Calculated properties

monoclinic hafnia, N atom occupying an O lattice site (NO), on the O site with 4 Hf neighbours at a mean 2.20 Å, net spin 1 μB at charge 0 and 0 μB at charge -1, in a metastable form at charge 0 | DD-r2SCAN (remark: one charge is never the lowest (negative U); such values missed their lab check) | vertical emission energy if radiative (electron capture at charge 0) 3.24 eV | vertical photoionization energy (electron release from charge -1) 5.78 eV
beta-silicon nitride, C atom occupying a N lattice site (CN), on the N site with 3 Si neighbours at a mean 1.73 Å, net spin 1 μB at charge 0 and 0 μB at charge -1, in a metastable form at charge -1 | r2SCAN meta-GGA (remark: such energies were too low in their lab check) | vertical emission energy if radiative (electron capture at charge 0) 2.23 eV | vertical photoionization energy (electron release from charge -1) 3.85 eV | vertical emission energy if radiative (hole capture at charge -1) 1.14 eV | vertical photoionization energy (hole release from charge 0) 2.76 eV